RuCo<sub>2</sub>Ni<sub>2</sub>Si<sub>10</sub> (I4/mmm) / HSE06 / C<sub>33</sub> 256.2 GPa / C<sub>44</sub> 94.92 GPa / Poisson's ratio from the Hill-averaged bulk and shear moduli 0.340
HfWSi (Pnma), neutral Hf vacancy (V<sub>Hf</sub>), 24-atom simulation cell, with respect to the elemental phases / PBEsol / energy of formation 4.06 eV
ordered Ba<sub>2</sub>CN<sub>2</sub>BrI<sub>0.5</sub>Cl<sub>0.5</sub> (P1) / PET-MAD-S 1.6 (machine-learned potential) / bulk modulus B<sub>0</sub> 32 GPa
Sc<sub>2</sub>Hf<sub>2</sub>Ir<sub>3</sub> (R-3m), Ag atom occupying an Ir lattice site (Ag<sub>Ir</sub>) (11-fold site), on 1 of 21 sublattice sites / r2SCAN / average DOS within approximately ±0.4 eV of the Fermi level 0.348 states/eV per atom
Sn<sub>5</sub>Ge<sub>8</sub>C (Cm), In atom occupying a Sn lattice site (In<sub>Sn</sub>) (site 5 of 5), on 1 of 15 sublattice sites / AM05 (remark: doubtful: it includes the strain energy of another functional's geometry) / substitutional energy 0.28 eV
Hf<sub>3</sub>MnIr<sub>2</sub> (P4/mmm) / PBEsol+DMFT / maximum long-time d-shell magnetic moment in the paramagnetic phase 0.085 Bohr magnetons / max. instantaneous d moment 1.701 Bohr magnetons / ratio of the quasiparticle effective mass to the band mass 1.046
Zr<sub>6</sub>IrCu<sub>5</sub> (Cmmm), (0 1 0)-oriented surface, 6.8 Å slab / HSE06 / electron work function 3.66 eV
MgZn2-type YbCd<sub>2</sub>, neutral Cd vacancy (V<sub>Cd</sub>) (12-fold site), Yb-rich environment, 36 atoms per supercell / PBEsol / energy of formation 0.64 eV
RuCoNi<sub>2</sub> (R-3m), (11-20)-oriented surface, 6.3 Å slab / r2SCAN / computed band gap 0.00 eV
Ga4AlP4As (I-4m2), neutral Al-on-As antisite, 50-atom cell, from the pure elements / r2SCAN / energy of formation 3.12 eV
Rh2ZnIn2 (P4/mbm), (100) surface, 13.0 Å film / HSE06 (remark: doubtful: it includes the strain energy of another functional's geometry) / surface energy σ 1.76 J/m²
NaSrLaF6 (P3) / PBEsol / arithmetic mean of the Voigt and Reuss shear moduli 35.85 GPa / polycrystalline Young's modulus (Hill) 91.76 GPa / C<sub>11</sub> 106.1 GPa / C<sub>12</sub> 43.52 GPa